First-principles data

Compound, Symmetry, Method, Lowest Γ-point phonon frequency excluding acoustic modes (imaginary reported as negative) [1/cm]
Ru2RbO6, Fd-3m, PET-OMat-S (machine-learned potential), 24.45
Cs2FBr, P4/mbm, vdW-DF-C09, 15.56